We ran HSE06 on r²SCAN geometries on an O atom (bonded to 4 In at 2.13 to 2.39 Å) in amorphous In-Ga-Zn-O (In:Ga:Zn = 4:2:3) (quenched sample no. 3, free of defects) (remark: such values missed their lab check; a learned potential made the glass) and found that its ¹⁷O QCC (C_Q) is 3.36 MHz. When surface-bound SiHCl₂ on (101̄1)-oriented hexagonal MoSi₂ with silicon termination is calculated with rev-vdW-DF2 (remark: this method missed its lab check; some starts fell apart, so it may be short-lived), the formation energy (gas-phase references: HCl, SiH₄, H₂) is -2.30 eV. We ran scalar-relativistic CCSD(T) on a single gas-phase pair of neutral C and Xe atoms (lowest electronic state found, relative to the separated-atom limit) (remark: not checked against measurements) and found that its interaction energy at a separation of 0.45 Å is 946.3 eV, its interaction energy at a separation of 0.5 Å is 710.0 eV, its interaction energy at a separation of 0.6 Å is 412.0 eV, its interaction energy at a separation of 0.7 Å is 251.9 eV, its interaction energy at a separation of 0.8 Å is 163.2 eV and its interaction energy at a separation of 0.9 Å is 109.2 eV. We ran LC-ωPBE-D3(BJ)/SMD//B3LYP-D4 on the aqueous cleavage of the Si-O bond of Si(CH3)-O at a corner of the cage Si4O6, whose other corners bear H (a cluster model of a low-k organosilicate) by HF (3 further explicit waters, etchant at 1 mol/L, associative path) (remark: this method missed its lab check; the change with temperature is unreliable) and found that its log10 k (Eyring, per bond, k in s⁻¹, 80 °C, 1 M etchant) is 2.3. When the reaction [C5H7O2]* + Mo(NtBu)2(NMe2)2 → NMe2* + [C5H7O2]Mo(NtBu)2(NMe2)* (Mo(NtBu)2(NMe2)2 = bis(tert-butylimido)bis(dimethylamido)molybdenum) at a full inhibitor layer of acetylacetone (enol) (bound by Hacac → C5H7O2* + ½ H2; 2.7 per nm²) on clean (110) facet of W (in-plane cell area 1.48 nm², pressure of the gas 10 Pa) is calculated with transition-state theory on rev-vdW-DF2//r²SCAN+rVV10 (remark: not checked against measurements; a higher saddle may lie on the way; the product can fall back, so it assumes a further step that takes 1 s; with estimated vibrations), the log10(net TOF / s⁻¹) at 150 °C, without competing reactions is -44.8, the log10(net TOF / s⁻¹) at 250 °C, without competing reactions is -38.3 and the log10(net TOF / s⁻¹) at 350 °C, without competing reactions is -35.2. When the intrinsic fault in the (111) stacking of a random fcc Cu₀.₈₃₃Al₀.₁₆₇ alloy (no solute enrichment or depletion) is calculated with DFT (r2SCAN) (remark: this method missed its lab check), the specific fault energy is -14.6 mJ/m². We ran hybrid DFT (HSE06) on a complex of P at the Si position and a vacant N site in β-silicon nitride (P6₃/m) (charge +1, spin 1/2, on the N site with 3 Si at a mean 1.74 Å, about C1 symmetry, nucleus: P with 3 N at 1.68 Å, part of the defect and with the most spin) (remark: this charge is never the stable one) and found that its net spin within the atom's Voronoi cell is 0.285 electrons, its local s-channel spin population (PAW-sphere projection) is 0.077 electrons, its PAW-sphere p spin population of the atom is 0.154 electrons and its atomic d spin population ρd (PAW sphere) is 0.004 electrons. We ran r²SCAN+rVV10 on one N2 molecule in Al₂O₃ in non-crystalline form (lowest-energy interstitial site of one cell, centre 2.16 Å from the nearest pristine host atom, shortest contact with the host N···O 2.36 Å, static configuration) (remark: a learned potential made the glass; for the intact gas, which may also react with the glass) and found that its net Bader charge on the molecule is -0.08 e, its molecular bond length is 1.112 Å, its maximum host-atom displacement is 0.28 Å and its ΔE_strain of the amorphous host is 0.35 eV. When the gas-phase reaction TiBr4 + NH3 → TiBr3(NH2) + HBr is calculated with transition-state theory on CCSD(T)//PBE0-D3(BJ) (remark: not checked against measurements; the barrier from the reactants' complex may be much higher), the log10 of the effective first-order rate constant in s⁻¹ for 100 Pa of coreactant at 200 °C is -6.0, the log10 of the effective first-order rate constant in s⁻¹ for 100 Pa of coreactant at 300 °C is -4.4 and the log10 of the effective first-order rate constant in s⁻¹ for 100 Pa of coreactant at 400 °C is -3.2. We ran r²SCAN on HSE06 geometries on Pt at the Ga position in IGZO (P2/m) (Ga and Zn ordered in rows, charge 0, spin 1/2, about Cs symmetry, nucleus: Ga with 5 O at 1.88 to 2.14 Å, 5.46 Å from the atom with the most spin) and found that its ⁶⁹Ga quadrupole coupling constant is 6.73 MHz and its net spin within the atom's Voronoi cell is 0.001 electrons. When a single gas-phase pair of neutral Ge and Tl atoms (lowest-energy state found, zero impact parameter, as a function of c.m. collision energy) is calculated with scalar-relativistic r²SCAN (remark: not checked against measurements), the minimum internuclear distance at a collision energy of 300 eV is 0.932 Å, the minimum internuclear distance at a collision energy of 1000 eV is 0.687 Å and the minimum internuclear distance at a collision energy of 3000 eV is 0.506 Å. We ran r²SCAN-D4//ωB97X-D3(BJ) on the gas-phase dissociative electron attachment e⁻ + B(CF3)2 → B(CF3) + CF3⁻ (remark: not checked against measurements) and found that its thermochemical threshold at 0 K is 2.05 eV. When interstitial H at the intrinsic stacking fault on (111) in InAs (F-43m) (charge +1, relative to its lowest site in the bulk on the polar fault's lower-energy side) is calculated with HSE06 on r²SCAN geometries (VASP) (remark: not checked against measurements; uncertain by about 0.005 eV from the potential step across the fault), the E_site (2.0 Å from the fault midplane toward the cation face, neighbors: 1 As) is -0.040 eV. We ran CCSD(T)//ωB97X-D3(BJ) on the gas-phase dissociative electron attachment e⁻ + AlCpCl → AlCp + Cl⁻ (remark: not checked against measurements) and found that its thermochemical threshold at 0 K is -0.82 eV. When monolayer MoSe₂ sandwiched between two WSe₂ monolayers in AbA BcB CaC registry (lettered from the bottom) (site order bottom to top, uppercase = anion, coherently strained layers) is calculated with optB86b-vdW (remark: not checked against measurements), the van der Waals gap between the facing atomic planes of layers 1 and 2 from the bottom is 3.179 Å and the van der Waals gap between the facing atomic planes of layers 2 and 3 from the bottom is 3.186 Å. We ran r²SCAN ΔSCF on r²SCAN+rVV10 geometries on an O atom (in ClMoO2; bonded to Mo, and to Hf of the surface) of the adsorbed product of the step N-H* + MoO2Cl2 → N-MoO2Cl* + HCl on aminated monoclinic HfO2(001), with 3.8 bridging NH2 and 3.8 bridging OH per nm² (coverage 0.95 per nm²) (remark: its lab check passed, but had no case like this; the surface is metastable, as it has a lower form; the product may have lower forms) and found that its EB(O 1s) (adsorbate-free surface E_vac = 0, calibrated to one experimental line) is 534.76 eV, its oxygen 1s core-electron binding energy shift (ΔCEBE) from the same level in the substrate is 0.05 eV, its O 1s CLS in the initial-state approximation, relative to the substrate peak is 0.42 eV and its ΔBE_final(O 1s) vs. substrate peak is -0.37 eV. When an isolated pair of neutral Ge and Hf atoms (lowest electronic state found, spin-unrestricted) is calculated with scalar-relativistic r²SCAN, the number of unpaired electrons (nα − nβ) at r = 0.8 Å is 2, the number of unpaired electrons (nα − nβ) at r = 0.9 Å is 2, the number of unpaired electrons (nα − nβ) at r = 1 Å is 2, the number of unpaired electrons (nα − nβ) at r = 1.1 Å is 2, the number of unpaired electrons (nα − nβ) at r = 1.2 Å is 2 and the number of unpaired electrons (nα − nβ) at r = 1.3 Å is 2. We ran hybrid DFT (HSE06) on an O vacancy occupied by two H in amorphous In-Ga-Zn oxide with In:Ga:Zn = 1:4:1 (mean over sites, EF = E_CBM, vs. ½O₂ and ½H₂) (remark: a learned potential made the glass; not checked against measurements) and found that its formation energy in charge state +2 is 3.66 eV and its formation energy in charge state 0 is 4.02 eV. We ran r²SCAN+rVV10 on a surface Ir atom (bonded to H and 9 Ir; level with the adsorbate-free surface's top heavy atom; one of 2 alike) beside reacted SiH3(NMe2) (split into C2H6NSi (on Ir) and 3 × H (on Ir)) on uncovered (111) face of iridium (coverage 0.98 × 10¹⁴ cm⁻²) (remark: other products may be lower) and found that its d(Ir–H) is 1.91 Å, its smallest bond length d(Ir–Ir) is 2.64 Å and its d_max(Ir–Ir) is 2.78 Å. When the reaction SiMe3(NMe2) → SiMe3* + NMe2* (dissociative adsorption) on unpassivated Pt(111) surface (1.07 nm² slab cell) is calculated with rev-vdW-DF2//r²SCAN+rVV10 (remark: not checked against measurements; its electronic state is in doubt), the adsorption energy before reaction (negative if bound) is -1.20 eV, the E_rxn (product vs. separated reactants) is -0.99 eV and the energy of the product at the best site found, relative to the separated reactants is -1.43 eV. We ran ωB97M-V//ωB97X-D3(BJ) on the gas-phase dissociation TiF3⁻ → TiF2⁻ + F (remark: not checked against measurements) and found that its fragmentation energy at 0 K is 6.28 eV. We ran transition-state theory on r²SCAN+rVV10 on the reaction Ru(tmm)(CO)3 → Ru(tmm)(CO)2* + CO (Ru(tmm)(CO)3 = tricarbonyl(trimethylenemethane)ruthenium) at a full inhibitor layer of bis(dimethylamino)dimethylsilane (bound by SiMe2(NMe2)2 + H* → SiC4H12N* + C2H7N; 1.9 per nm²), less one molecule per cell, on amorphous RuO₂ film on Ru(0001) bearing 3.8 OH/nm² (model of the native oxide on Ru) (in-plane cell area 1.57 nm², pressure of the gas 10 Pa) (remark: not checked against measurements; an unconfirmed saddle; one patch of a glass that a learned potential made; with estimated vibrations) and found that its log10(net TOF / s⁻¹) at 150 °C, without competing reactions is -11.0, its log10(net TOF / s⁻¹) at 250 °C, without competing reactions is -9.2 and its log10(net TOF / s⁻¹) at 350 °C, without competing reactions is -7.9. We ran hybrid DFT (HSE06) on polar orthorhombic (space group No. 29) HfO₂ with Si on 6.25% of cation sites and uncompensated V_O on 1.56% of the O sublattice (fully relaxed, one Hf₃₀Si₂O₆₃ special quasirandom structure (SQS), single-domain, x_1 along the long axis and x_3 along P, with P referenced to fluorite) (remark: not checked against measurements) and found that its elastic constant C44 is 91 GPa, its elastic constant C55 is 47 GPa and its elastic constant C66 is 105 GPa. When polar orthorhombic (Pca21) HfO₂ with Al on 12.5% of the cation sites and compensating vacancies on 3.12% of the O sites, with the dopants filling adjacent cation planes in turn, normal to the polar phase's b axis (shift-across path via Pbcm (O crosses the cation planes), homogeneous reversal, Hf₂₈Al₄O₆₂ cell, zero stress) is calculated with DFT (LDA) (remark: not checked against measurements), the energy barrier for polarization reversal is 172.6 meV per formula unit, the energy offset of the reversed-polarization state from the starting state, without dopant migration is 0.9 meV per formula unit and the spontaneous polarisation along c, taken as half the switched charge is 74.2 μC/cm².